First-principles data

low-cristobalite SiO2(101) with 4.9 single silanol groups per square nanometre, reaction O-H* + VO(OiPr)3 → O-V(OH)(OiPr)3* (addition across a double bond), 1.63 nm² supercell
functional: rev-vdW-DF2//r2SCAN+rVV10
remark: not checked against measurements
ΔE_ads before reaction (negative if bound): -1.21 eV
E(product) − E(separated reactants): -0.54 eV
E_rxn at the most stable site found (product vs. separated reactants): -0.87 eV

Cl-covered Ge(001)-2×1, reaction GeCl2(g) + Cl* → GeCl3* (insertion in a surface bond) at a surface Ge atom, 2.56 nm² cell
functional: ωB97M-V//r2SCAN+rVV10
remark: not checked against measurements
ΔE_ads before reaction (negative if bound): -0.35 eV
E(product) − E(separated reactants): -0.81 eV